Relaxed structures from a DFT study of the etch step (*CH2)Si(CH3)3 + H2O(g) → *CH3 + Si(CH3)3(OH)(g) (H2O breaking the last Si-C back bond) on α-cristobalite SiO2(101) with 4.9 single silanols per nm²

They can include metastable forms, forms that only their symmetry keeps from distorting, and reference structures, such as a clean host or a free molecule. Many lattices were held, and may come from another functional. Learned potentials proposed many of the starting structures, and made any amorphous part.

A slab (4 C, 26 H, 63 O and 33 Si atoms), relaxed in r2SCAN+rVV10 with the first 40 atoms held:
126
Lattice="12.8567 0 0 -2.0524 12.6918 0 0 0 25" pbc="T T F"
H 7.08 2.814 6
H 3.353 5.987 6
H -0.375 9.16 6
H 8.755 12.333 6
H 1.73 0.184 6.474
H 10.859 3.357 6.474
H 7.132 6.53 6.474
H 3.405 9.703 6.474
O 5.86 1.102 7.332
O 2.133 4.275 7.332
O 11.262 7.448 7.332
O 7.535 10.621 7.332
Si 6.589 2.542 7.355
Si 2.862 5.715 7.355
Si -0.866 8.888 7.355
Si 8.264 12.061 7.355
Si 2.254 0.295 7.843
O 9.267 0.518 7.774
Si 11.383 3.467 7.843
O 5.539 3.691 7.774
Si 7.656 6.64 7.843
O 1.812 6.864 7.774
Si 3.929 9.813 7.843
O 10.941 10.037 7.774
O 0 2.816 7.898
O 9.129 5.989 7.898
O 5.402 9.162 7.898
O 1.675 12.335 7.898
Si 5.232 0.017 8.345
O 2.383 1.84 8.29
Si 1.505 3.19 8.345
O 11.512 5.013 8.29
Si 10.634 6.363 8.345
O 7.785 8.186 8.29
Si 6.907 9.536 8.345
O 4.058 11.358 8.29
O 7.806 2.577 8.414
O 4.078 5.75 8.414
O 0.351 8.923 8.414
O 9.481 12.096 8.414
Si 9.109 1.722 8.848
Si 10.776 11.238 8.849
O 10.41 2.68 8.864
Si 5.378 4.89 8.852
O 6.68 5.848 8.866
Si 1.651 8.066 8.856
O 2.953 9.021 8.867
O -0.772 12.187 8.868
O 5.259 0.628 9.838
O 1.534 3.832 9.824
O 10.67 7.014 9.818
O 6.899 10.167 9.833
O 8.942 1.154 10.346
O 5.191 4.29 10.341
O 10.529 10.668 10.34
O 1.455 7.507 10.362
O 0.122 2.129 11.233
O 9.18 5.352 11.197
Si 9.98 6.76 11.247
Si 4.617 0.405 11.298
Si 0.872 3.566 11.264
O 5.44 8.548 11.301
Si 6.242 9.958 11.293
O 1.757 11.688 11.314
O 3.59 1.62 11.597
O -0.172 4.752 11.6
O 8.965 7.968 11.577
O 5.262 11.184 11.652
Si 9.42 1.389 11.874
Si 5.67 4.519 11.873
Si 1.918 7.684 11.907
Si 11.038 10.84 11.864
O -0.349 10.19 12.01
O 10.886 0.765 12.14
O 7.144 3.913 12.13
O 3.39 7.077 12.145
O 9.552 2.96 12.24
O 5.783 6.092 12.205
O 2.008 9.242 12.343
O -1.668 12.396 12.279
O 5.762 0.442 12.433
Si 12.441 1.105 12.378
O 2.031 3.604 12.394
Si 8.687 4.317 12.351
O 11.132 6.753 12.384
Si 4.938 7.456 12.396
O 7.428 9.953 12.398
Si 1.166 10.618 12.368
Si 3.357 2.742 12.743
Si -0.408 5.881 12.74
Si 8.733 9.069 12.744
O 8.358 0.646 12.823
O 4.622 3.745 12.835
O 0.863 6.876 12.835
O 10.015 10.056 12.843
Si 5.054 12.293 12.841
O -0.175 1.798 13.836
O 8.914 5.027 13.805
O 1.279 11.357 13.825
O 5.144 8.031 13.9
H 9.819 4.978 14.147
O 8.403 8.308 14.148
H 0.741 1.779 14.153
O 3.012 2.009 14.16
O -0.768 5.159 14.157
H 8.69 7.388 14.225
H 6.059 8.107 14.205
H 3.399 1.135 14.294
H -0.412 4.273 14.303
H 4.973 10.459 14.42
C 4.868 11.548 14.504
H 8.088 12.073 14.463
H 1.094 10.819 14.6
H 3.835 11.723 14.831
H 8.245 1.863 15.181
H 7.923 10.613 15.449
C 7.79 11.7 15.446
Si 6.026 12.16 15.86
C 7.895 1.32 16.063
H 6.849 1.599 16.232
H 8.484 12.117 16.184
H 8.47 1.674 16.924
H 5.567 10.237 17.37
C 5.529 11.327 17.46
H 4.511 11.6 17.755
H 6.197 11.615 18.278

A slab (4 C, 26 H, 63 O and 33 Si atoms), relaxed in r2SCAN+rVV10 with the first 40 atoms held:
126
Lattice="12.8567 0 0 -2.0524 12.6918 0 0 0 25" pbc="T T F"
H 7.08 2.814 6
H 3.353 5.987 6
H -0.375 9.16 6
H 8.755 12.333 6
H 1.73 0.184 6.474
H 10.859 3.357 6.474
H 7.132 6.53 6.474
H 3.405 9.703 6.474
O 5.86 1.102 7.332
O 2.133 4.275 7.332
O 11.262 7.448 7.332
O 7.535 10.621 7.332
Si 6.589 2.542 7.355
Si 2.862 5.715 7.355
Si -0.866 8.888 7.355
Si 8.264 12.061 7.355
Si 2.254 0.295 7.843
O 9.267 0.518 7.774
Si 11.383 3.467 7.843
O 5.539 3.691 7.774
Si 7.656 6.64 7.843
O 1.812 6.864 7.774
Si 3.929 9.813 7.843
O 10.941 10.037 7.774
O 0 2.816 7.898
O 9.129 5.989 7.898
O 5.402 9.162 7.898
O 1.675 12.335 7.898
Si 5.232 0.017 8.345
O 2.383 1.84 8.29
Si 1.505 3.19 8.345
O 11.512 5.013 8.29
Si 10.634 6.363 8.345
O 7.785 8.186 8.29
Si 6.907 9.536 8.345
O 4.058 11.358 8.29
O 7.806 2.577 8.414
O 4.078 5.75 8.414
O 0.351 8.923 8.414
O 9.481 12.096 8.414
Si 9.109 1.722 8.848
Si 10.776 11.238 8.849
O 10.41 2.679 8.864
Si 5.378 4.89 8.854
O 6.68 5.848 8.866
Si 1.65 8.066 8.856
O 2.954 9.02 8.867
O -0.772 12.188 8.868
O 5.265 0.628 9.838
O 1.539 3.834 9.823
O 10.666 7.012 9.82
O 6.901 10.164 9.833
O 8.939 1.152 10.346
O 5.191 4.297 10.346
O 10.532 10.668 10.34
O 1.446 7.511 10.362
O 0.126 2.128 11.225
O 9.178 5.353 11.204
Si 4.617 0.392 11.292
Si 0.876 3.563 11.263
Si 9.98 6.759 11.251
O 5.455 8.539 11.31
Si 6.247 9.954 11.294
O 1.755 11.675 11.29
O 3.588 1.605 11.595
O -0.167 4.75 11.6
O 8.968 7.968 11.587
O 5.261 11.179 11.645
Si 9.424 1.387 11.872
Si 5.669 4.518 11.88
Si 1.916 7.681 11.904
Si 11.043 10.843 11.864
O -0.345 10.189 12.012
O 10.891 0.763 12.128
O 7.143 3.91 12.132
O 3.389 7.07 12.124
O 9.555 2.958 12.234
O 5.776 6.086 12.231
O 2.011 9.237 12.35
O -1.659 12.399 12.276
O 5.754 0.416 12.435
Si 12.444 1.105 12.37
O 2.034 3.594 12.394
Si 8.686 4.312 12.353
O 11.136 6.75 12.385
Si 4.931 7.454 12.402
O 7.436 9.962 12.397
Si 1.171 10.616 12.36
Si 3.357 2.726 12.741
Si -0.406 5.877 12.74
Si 8.738 9.075 12.748
O 8.366 0.645 12.826
O 4.623 3.729 12.835
O 0.866 6.872 12.837
O 10.02 10.062 12.844
Si 5.064 12.294 12.832
O -0.179 1.801 13.829
O 8.914 5.012 13.812
O 1.302 11.375 13.805
O 5.091 8.041 13.905
H 9.823 4.974 14.146
H 0.734 1.78 14.153
O 3.022 1.985 14.156
O -0.763 5.152 14.157
H 5.993 8.176 14.224
O 8.404 8.337 14.16
H 3.364 1.086 14.251
H -0.416 4.262 14.293
H 8.692 7.421 14.258
H 4.147 10.791 14.477
C 4.937 11.553 14.492
H 1.195 10.847 14.601
H 5.936 2.05 14.686
H 5.876 11.01 14.664
H 7.66 2.148 15.038
C 6.693 1.833 15.444
Si 6.714 0.033 15.953
H 2.18 12.527 16.093
H 6.477 2.466 16.311
H 9.067 0.007 16.723
C 3.021 12.286 16.751
H 2.972 11.218 16.986
C 6.049 12.455 17.177
H 6.093 11.413 17.508
H 4.924 0.148 17.683
H 7.984 0.393 18.065

A slab (4 C, 26 H, 63 O and 33 Si atoms), relaxed in r2SCAN+rVV10 with the first 40 atoms held:
126
Lattice="12.8567 0 0 -2.0524 12.6918 0 0 0 25" pbc="T T F"
H 7.08 2.814 6
H 3.353 5.987 6
H -0.375 9.16 6
H 8.755 12.333 6
H 1.73 0.184 6.474
H 10.859 3.357 6.474
H 7.132 6.53 6.474
H 3.405 9.703 6.474
O 5.86 1.102 7.332
O 2.133 4.275 7.332
O 11.262 7.448 7.332
O 7.535 10.621 7.332
Si 6.589 2.542 7.355
Si 2.862 5.715 7.355
Si -0.866 8.888 7.355
Si 8.264 12.061 7.355
Si 2.254 0.295 7.843
O 9.267 0.518 7.774
Si 11.383 3.467 7.843
O 5.539 3.691 7.774
Si 7.656 6.64 7.843
O 1.812 6.864 7.774
Si 3.929 9.813 7.843
O 10.941 10.037 7.774
O 0 2.816 7.898
O 9.129 5.989 7.898
O 5.402 9.162 7.898
O 1.675 12.335 7.898
Si 5.232 0.017 8.345
O 2.383 1.84 8.29
Si 1.505 3.19 8.345
O 11.512 5.013 8.29
Si 10.634 6.363 8.345
O 7.785 8.186 8.29
Si 6.907 9.536 8.345
O 4.058 11.358 8.29
O 7.806 2.577 8.414
O 4.078 5.75 8.414
O 0.351 8.923 8.414
O 9.481 12.096 8.414
Si 9.11 1.722 8.846
Si 10.776 11.238 8.849
O 10.409 2.68 8.864
Si 5.378 4.89 8.852
O 6.68 5.848 8.865
Si 1.651 8.065 8.856
O 2.953 9.021 8.867
O -0.772 12.187 8.868
O 5.26 0.629 9.837
O 1.537 3.835 9.822
O 10.672 7.01 9.82
O 6.893 10.169 9.833
O 8.945 1.147 10.342
O 5.191 4.291 10.341
O 10.53 10.666 10.34
O 1.457 7.505 10.361
O 0.128 2.128 11.228
O 9.178 5.354 11.204
Si 9.982 6.758 11.25
Si 4.621 0.407 11.298
Si 0.875 3.567 11.263
O 5.446 8.545 11.303
Si 6.245 9.957 11.298
O 1.765 11.688 11.317
O 3.591 1.619 11.599
O -0.171 4.751 11.599
O 8.971 7.969 11.577
O 5.262 11.177 11.676
Si 9.429 1.386 11.868
Si 5.673 4.518 11.873
Si 1.922 7.681 11.905
Si 11.045 10.839 11.862
O -0.342 10.188 12.005
O 10.895 0.762 12.134
O 7.145 3.907 12.127
O 3.394 7.073 12.142
O 9.559 2.958 12.228
O 5.788 6.09 12.209
O 2.013 9.239 12.34
O -1.658 12.395 12.274
O 5.77 0.45 12.428
Si 12.449 1.103 12.373
O 2.033 3.606 12.394
Si 8.688 4.31 12.351
O 11.135 6.75 12.387
Si 4.941 7.454 12.396
O 7.437 9.954 12.397
Si 1.173 10.616 12.368
Si 3.358 2.743 12.743
Si -0.405 5.879 12.741
Si 8.741 9.07 12.745
O 8.371 0.645 12.82
O 4.623 3.746 12.835
O 0.867 6.873 12.834
O 10.024 10.056 12.844
Si 5.059 12.303 12.849
O -0.167 1.795 13.832
O 8.91 5.004 13.813
O 1.285 11.35 13.826
O 5.142 8.033 13.9
O 8.409 8.309 14.148
H 0.749 1.775 14.15
O 3.01 2.013 14.161
H 9.814 4.953 14.158
O -0.76 5.156 14.159
H 8.701 7.392 14.228
H 6.056 8.117 14.205
H 3.407 1.145 14.303
H -0.399 4.274 14.305
H 4.941 10.509 14.473
C 4.868 11.603 14.531
H 8.131 12.042 14.513
H 1.108 10.809 14.6
H 3.842 11.814 14.859
H 8.328 1.88 15.133
H 7.866 10.563 15.448
C 7.793 11.654 15.478
Si 6.05 12.2 15.875
C 8.016 1.371 16.048
H 8.492 12.008 16.243
H 7.002 1.707 16.288
H 8.671 1.712 16.857
H 5.5 10.32 17.406
C 5.503 11.411 17.483
H 4.492 11.727 17.758
H 6.168 11.683 18.309

A slab (4 C, 26 H, 63 O and 33 Si atoms), relaxed in r2SCAN+rVV10 with the first 40 atoms held:
126
Lattice="12.8567 0 0 -2.0524 12.6918 0 0 0 27.5" pbc="T T F"
H 7.08 2.814 6
H 3.353 5.987 6
H -0.375 9.16 6
H 8.755 12.333 6
H 1.73 0.184 6.474
H 10.859 3.357 6.474
H 7.132 6.53 6.474
H 3.405 9.703 6.474
O 5.86 1.102 7.332
O 2.133 4.275 7.332
O 11.262 7.448 7.332
O 7.535 10.621 7.332
Si 6.589 2.542 7.355
Si 2.862 5.715 7.355
Si -0.866 8.888 7.355
Si 8.264 12.061 7.355
Si 2.254 0.295 7.843
O 9.267 0.518 7.773
Si 11.383 3.467 7.843
O 5.539 3.691 7.773
Si 7.656 6.64 7.843
O 1.812 6.864 7.773
Si 3.929 9.813 7.843
O 10.941 10.037 7.773
O 0 2.816 7.898
O 9.129 5.989 7.898
O 5.402 9.162 7.898
O 1.675 12.335 7.898
Si 5.232 0.017 8.345
O 2.383 1.84 8.29
Si 1.505 3.19 8.345
O 11.512 5.013 8.29
Si 10.634 6.363 8.345
O 7.785 8.186 8.29
Si 6.907 9.536 8.345
O 4.058 11.358 8.29
O 7.806 2.577 8.414
O 4.078 5.75 8.414
O 0.351 8.923 8.414
O 9.481 12.096 8.414
Si 9.109 1.722 8.847
Si 10.776 11.238 8.849
O 10.409 2.679 8.863
Si 5.378 4.89 8.852
O 6.679 5.848 8.866
Si 1.651 8.066 8.856
O 2.954 9.021 8.867
O -0.772 12.187 8.869
O 5.261 0.627 9.838
O 1.537 3.833 9.823
O 10.673 7.013 9.819
O 6.897 10.168 9.833
O 8.941 1.15 10.343
O 5.189 4.29 10.341
O 10.53 10.665 10.34
O 1.455 7.507 10.362
O 0.13 2.126 11.233
O 9.183 5.351 11.197
Si 9.984 6.758 11.248
Si 4.622 0.402 11.299
Si 0.878 3.564 11.265
O 5.447 8.543 11.299
Si 6.247 9.954 11.297
O 1.762 11.684 11.312
O 3.593 1.615 11.601
O -0.167 4.749 11.601
O 8.97 7.965 11.581
O 5.264 11.175 11.668
Si 9.425 1.388 11.869
Si 5.672 4.516 11.872
Si 1.921 7.682 11.905
Si 11.042 10.837 11.863
O -0.344 10.186 12.007
O 10.891 0.762 12.132
O 7.147 3.909 12.124
O 3.394 7.075 12.139
O 9.558 2.958 12.234
O 5.786 6.088 12.21
Si 8.689 4.314 12.348
O 2.011 9.239 12.343
O -1.663 12.393 12.274
O 5.766 0.437 12.434
Si 12.445 1.101 12.374
O 2.037 3.603 12.394
O 11.137 6.749 12.384
Si 4.941 7.453 12.394
O 7.436 9.951 12.398
Si 1.17 10.616 12.367
Si 3.361 2.738 12.745
Si -0.404 5.878 12.741
Si 8.739 9.067 12.748
O 8.364 0.647 12.818
O 4.627 3.74 12.837
O 0.868 6.873 12.835
O 10.022 10.054 12.845
Si 5.061 12.295 12.848
O -0.174 1.791 13.835
O 8.913 5.02 13.804
O 1.282 11.356 13.823
O 5.144 8.034 13.896
H 9.818 4.971 14.148
H 0.741 1.774 14.153
O 3.015 2.008 14.164
O -0.763 5.157 14.159
H 8.694 7.392 14.233
H 6.058 8.111 14.203
O 8.407 8.311 14.153
H 3.397 1.131 14.295
H -0.407 4.272 14.306
H 5 10.487 14.462
C 4.888 11.578 14.525
H 8.124 12.136 14.482
H 1.084 10.821 14.597
H 3.855 11.751 14.855
H 8.264 1.913 15.143
H 7.944 10.67 15.457
C 7.816 11.757 15.461
Si 6.05 12.221 15.864
C 7.918 1.383 16.034
H 6.874 1.667 16.204
H 8.504 12.166 16.208
H 8.498 1.751 16.887
H 5.598 10.318 17.399
C 5.558 11.408 17.478
H 4.54 11.682 17.77
H 6.226 11.707 18.291

A slab (4 C, 28 H, 64 O and 33 Si atoms), relaxed in r2SCAN+rVV10 with the first 40 atoms held:
129
Lattice="12.8567 0 0 -2.0524 12.6918 0 0 0 27.5" pbc="T T F"
H 7.08 2.814 6
H 3.353 5.987 6
H -0.375 9.16 6
H 8.755 12.333 6
H 1.73 0.184 6.474
H 10.859 3.357 6.474
H 7.132 6.53 6.474
H 3.405 9.703 6.474
O 5.86 1.102 7.332
O 2.133 4.275 7.332
O 11.262 7.448 7.332
O 7.535 10.621 7.332
Si 6.589 2.542 7.355
Si 2.862 5.715 7.355
Si -0.866 8.888 7.355
Si 8.264 12.061 7.355
Si 2.254 0.295 7.843
O 9.267 0.518 7.773
Si 11.383 3.467 7.843
O 5.539 3.691 7.773
Si 7.656 6.64 7.843
O 1.812 6.864 7.773
Si 3.929 9.813 7.843
O 10.941 10.037 7.773
O 0 2.816 7.898
O 9.129 5.989 7.898
O 5.402 9.162 7.898
O 1.675 12.335 7.898
Si 5.232 0.017 8.345
O 2.383 1.84 8.29
Si 1.505 3.19 8.345
O 11.512 5.013 8.29
Si 10.634 6.363 8.345
O 7.785 8.186 8.29
Si 6.907 9.536 8.345
O 4.058 11.358 8.29
O 7.806 2.577 8.414
O 4.078 5.75 8.414
O 0.351 8.923 8.414
O 9.481 12.096 8.414
Si 9.111 1.723 8.844
O 10.408 2.683 8.864
Si 5.378 4.89 8.852
O 6.679 5.848 8.865
Si 1.65 8.064 8.856
O 2.953 9.022 8.865
Si 10.775 11.237 8.85
O -0.773 12.187 8.868
O 1.525 3.86 9.806
O 10.664 7.019 9.818
O 6.926 10.167 9.828
O 5.234 0.609 9.859
O 8.957 1.143 10.34
O 5.2 4.283 10.341
O 10.522 10.666 10.338
O 1.462 7.486 10.354
O 0.142 2.149 11.228
Si 0.868 3.598 11.247
O 9.177 5.379 11.214
Si 4.616 0.408 11.341
Si 9.984 6.782 11.255
O 5.442 8.565 11.292
Si 6.254 9.964 11.276
O 1.753 11.701 11.392
O -0.191 4.769 11.587
O 8.975 7.994 11.593
O 5.279 11.209 11.592
O 3.623 1.64 11.686
Si 9.453 1.397 11.858
Si 5.691 4.532 11.866
Si 1.932 7.684 11.895
Si 11.057 10.846 11.856
O -0.347 10.165 11.98
O 10.916 0.776 12.142
O 7.159 3.911 12.134
O 3.407 7.072 12.133
O 9.575 2.97 12.204
O 5.817 6.109 12.169
O -1.635 12.407 12.243
O 2.048 3.673 12.343
O 2.03 9.243 12.297
Si 12.477 1.112 12.369
Si 8.703 4.32 12.35
O 11.138 6.775 12.39
Si 4.952 7.458 12.379
O 7.424 9.976 12.399
Si 1.149 10.594 12.417
O 5.778 0.412 12.481
Si -0.402 5.897 12.734
Si 8.741 9.107 12.749
O 8.385 0.66 12.813
Si 3.35 2.817 12.773
O 0.881 6.874 12.828
O 10.015 10.097 12.848
Si 5.103 12.284 12.806
O 4.645 3.787 12.854
O -0.129 1.793 13.83
O 8.938 4.984 13.823
O 5.176 8.017 13.886
O 1.101 11.133 13.936
H 0.796 1.805 14.128
H 9.856 4.962 14.135
O -0.765 5.17 14.15
O 2.908 2.222 14.215
H 6.095 8.057 14.184
O 8.392 8.374 14.165
H -0.375 4.301 14.308
H 8.771 7.499 14.312
H 5.54 10.487 14.325
H 1.708 11.794 14.298
C 5.05 11.462 14.449
H 8.144 12.531 14.639
H 3.497 1.613 14.698
H 4.019 11.213 14.723
H 7.487 1.924 15.001
H 5.437 0.645 15.333
O 4.504 0.415 15.44
H 8.063 11.006 15.527
C 7.814 12.072 15.574
Si 5.985 12.299 15.856
C 7.616 1.443 15.976
H 4.392 0.206 16.374
H 8.397 12.512 16.388
H 8.444 1.964 16.468
H 6.733 1.657 16.59
H 5.729 10.418 17.464
C 5.49 11.485 17.469
H 4.415 11.574 17.661
H 6.013 11.939 18.317

A slab (4 C, 28 H, 64 O and 33 Si atoms), relaxed in r2SCAN+rVV10 with the first 40 atoms held:
129
Lattice="12.8567 0 0 -2.0524 12.6918 0 0 0 27.5" pbc="T T F"
H 7.08 2.814 6
H 3.353 5.987 6
H -0.375 9.16 6
H 8.755 12.333 6
H 1.73 0.184 6.474
H 10.859 3.357 6.474
H 7.132 6.53 6.474
H 3.405 9.703 6.474
O 5.86 1.102 7.332
O 2.133 4.275 7.332
O 11.262 7.448 7.332
O 7.535 10.621 7.332
Si 6.589 2.542 7.355
Si 2.862 5.715 7.355
Si -0.866 8.888 7.355
Si 8.264 12.061 7.355
Si 2.254 0.295 7.843
O 9.267 0.518 7.773
Si 11.383 3.467 7.843
O 5.539 3.691 7.773
Si 7.656 6.64 7.843
O 1.812 6.864 7.773
Si 3.929 9.813 7.843
O 10.941 10.037 7.773
O 0 2.816 7.898
O 9.129 5.989 7.898
O 5.402 9.162 7.898
O 1.675 12.335 7.898
Si 5.232 0.017 8.345
O 2.383 1.84 8.29
Si 1.505 3.19 8.345
O 11.512 5.013 8.29
Si 10.634 6.363 8.345
O 7.785 8.186 8.29
Si 6.907 9.536 8.345
O 4.058 11.358 8.29
O 7.806 2.577 8.414
O 4.078 5.75 8.414
O 0.351 8.923 8.414
O 9.481 12.096 8.414
Si 9.11 1.722 8.849
O 10.409 2.68 8.864
Si 5.378 4.891 8.851
O 6.68 5.848 8.865
Si 1.649 8.065 8.854
O 2.953 9.02 8.866
Si 10.778 11.237 8.852
O -0.773 12.19 8.867
O 5.244 0.628 9.847
O 1.523 3.852 9.811
O 10.661 7.014 9.82
O 6.922 10.165 9.829
O 5.195 4.291 10.341
O 10.555 10.664 10.347
O 8.944 1.153 10.35
O 1.447 7.488 10.35
O 0.089 2.163 11.221
Si 0.846 3.597 11.245
O 9.152 5.384 11.219
Si 4.587 0.406 11.305
Si 9.968 6.784 11.252
O 5.424 8.567 11.288
Si 6.242 9.965 11.276
O 1.72 11.697 11.304
O 3.595 1.64 11.644
O -0.195 4.787 11.575
O 8.965 8.004 11.577
O 5.271 11.213 11.588
Si 9.412 1.407 11.88
Si 5.663 4.542 11.871
Si 1.912 7.692 11.89
Si 11.042 10.865 11.879
O 3.381 7.074 12.128
O -0.358 10.21 12.086
O 10.874 0.789 12.171
O 9.539 2.981 12.224
O 7.129 3.929 12.16
O 5.783 6.117 12.188
O 2.019 9.256 12.278
O -1.673 12.431 12.251
Si 12.435 1.134 12.375
O 2.014 3.645 12.358
Si 8.675 4.335 12.364
O 11.117 6.775 12.392
Si 4.923 7.472 12.381
O 7.406 9.968 12.403
Si 1.169 10.626 12.395
O 5.72 0.38 12.468
Si -0.418 5.904 12.73
Si 8.725 9.101 12.746
O 8.329 0.679 12.828
Si 3.328 2.791 12.757
O 4.608 3.784 12.84
O 0.855 6.895 12.828
O 9.989 10.106 12.848
Si 5.064 12.286 12.8
O -0.148 1.829 13.827
O 8.918 5.019 13.829
O 5.111 8.05 13.885
O 1.266 11.251 13.892
H 0.78 1.823 14.115
H 9.838 4.999 14.134
O -0.77 5.162 14.141
H 2.014 11.819 14.114
O 2.917 2.163 14.192
H 6.02 8.185 14.184
O 8.392 8.352 14.155
H -0.412 4.274 14.268
H 8.702 7.444 14.256
H 4.263 10.59 14.378
C 4.974 11.422 14.418
H 3.496 1.53 14.67
H 6.019 2.929 14.728
H 5.953 11 14.658
H 7.265 1.747 15.148
H 4.678 12.09 15.227
C 6.533 2.446 15.564
O 4.446 0.561 15.733
H 7.09 3.225 16.094
H 1.795 12.657 16.198
H 3.631 3.421 16.648
Si 5.33 1.631 16.71
C 4.137 2.857 17.437
H 4.765 12.564 17.648
H 3.368 2.364 18.04
C 6.165 0.65 18.053
H 4.653 3.573 18.084
H 5.438 0.17 18.716
H 6.78 1.307 18.675

A slab (4 C, 28 H, 64 O and 33 Si atoms), relaxed in r2SCAN+rVV10 with the first 40 atoms held:
129
Lattice="12.8567 0 0 -2.0524 12.6918 0 0 0 27.5" pbc="T T F"
H 7.08 2.814 6
H 3.353 5.987 6
H -0.375 9.16 6
H 8.755 12.333 6
H 1.73 0.184 6.474
H 10.859 3.357 6.474
H 7.132 6.53 6.474
H 3.405 9.703 6.474
O 5.86 1.102 7.332
O 2.133 4.275 7.332
O 11.262 7.448 7.332
O 7.535 10.621 7.332
Si 6.589 2.542 7.355
Si 2.862 5.715 7.355
Si -0.866 8.888 7.355
Si 8.264 12.061 7.355
Si 2.254 0.295 7.843
O 9.267 0.518 7.773
Si 11.383 3.467 7.843
O 5.539 3.691 7.773
Si 7.656 6.64 7.843
O 1.812 6.864 7.773
Si 3.929 9.813 7.843
O 10.941 10.037 7.773
O 0 2.816 7.898
O 9.129 5.989 7.898
O 5.402 9.162 7.898
O 1.675 12.335 7.898
Si 5.232 0.017 8.345
O 2.383 1.84 8.29
Si 1.505 3.19 8.345
O 11.512 5.013 8.29
Si 10.634 6.363 8.345
O 7.785 8.186 8.29
Si 6.907 9.536 8.345
O 4.058 11.358 8.29
O 7.806 2.577 8.414
O 4.078 5.75 8.414
O 0.351 8.923 8.414
O 9.481 12.096 8.414
Si 9.11 1.723 8.844
O 10.408 2.681 8.863
Si 5.378 4.891 8.855
O 6.679 5.85 8.865
Si 1.648 8.064 8.851
O 2.954 9.017 8.869
Si 10.778 11.238 8.853
O -0.773 12.19 8.866
O 5.262 0.622 9.84
O 1.541 3.84 9.82
O 10.665 7.016 9.818
O 6.893 10.161 9.837
O 8.947 1.144 10.337
O 1.43 7.472 10.338
O 10.55 10.671 10.348
O 5.197 4.315 10.356
O 0.133 2.137 11.224
O 9.157 5.38 11.206
Si 4.614 0.401 11.3
Si 0.879 3.574 11.261
Si 9.977 6.775 11.251
O 5.452 8.551 11.334
Si 6.25 9.967 11.304
O 1.736 11.7 11.318
O 3.601 1.631 11.589
O -0.169 4.757 11.595
O 8.977 7.993 11.587
O 5.265 11.191 11.664
Si 9.438 1.403 11.857
Si 5.67 4.526 11.893
Si 1.906 7.667 11.873
Si 11.067 10.852 11.873
O -0.325 10.203 12.035
O 10.899 0.775 12.128
O 7.145 3.92 12.149
O 3.377 7.036 12.086
O 9.567 2.978 12.198
O 5.78 6.098 12.26
O 2.046 9.228 12.256
O -1.646 12.413 12.274
O 5.762 0.438 12.436
Si 12.453 1.115 12.371
O 2.038 3.613 12.391
Si 8.692 4.324 12.351
O 11.131 6.752 12.386
Si 4.903 7.447 12.384
O 7.438 9.975 12.405
Si 1.202 10.603 12.387
Si 3.357 2.74 12.742
Si -0.409 5.882 12.738
O 8.37 0.679 12.811
O 4.621 3.745 12.849
O 0.862 6.879 12.827
Si 8.748 9.097 12.753
O 10.028 10.082 12.85
Si 5.072 12.323 12.835
O -0.173 1.817 13.827
O 8.933 5.001 13.817
O 4.991 8.046 13.907
O 1.392 11.218 13.876
H 9.846 4.965 14.141
H 0.737 1.78 14.161
O 2.997 1.994 14.15
O -0.766 5.151 14.151
H 5.885 8.203 14.242
O 8.401 8.358 14.163
H 3.362 1.109 14.279
H -0.418 4.26 14.285
H 8.73 7.46 14.284
H 1.773 10.573 14.511
C 4.958 11.644 14.523
H 6.84 2.27 14.6
H 5.71 10.851 14.634
H 3.978 11.173 14.652
H 3.44 8.845 14.822
H 9.597 0.86 15.24
O 2.657 9.21 15.272
H 5.392 1.751 15.465
C 6.481 1.836 15.538
Si 7.298 0.196 15.913
C 9.138 0.436 16.137
H 2.85 9.147 16.212
H 6.695 2.555 16.335
H 7.588 12.179 16.35
H 9.345 1.115 16.971
H 3.423 12.008 17.356
C 4.5 12.167 17.475
H 4.956 11.203 17.723
H 6.696 0.137 18.334
